Calculations on a (110)-stacked superlattice of perovskite-structured SrTiO3 and BaZrO3 (2 and 2 cation planes in turn, stress-free, space group P2, pseudocubic axes a ≤ b) with LDA (remark: not checked against measurements) yield an a of 3.986 Å, a b of 4.002 Å, a lattice parameter c of 4.063 Å, a cell volume divided by the number of formula units of 64.82 Å3, an average cation–anion–cation bond angle between linked octahedra of 169.3 degrees and a maximum deviation of the cell angles from 90° of 0.1 degrees.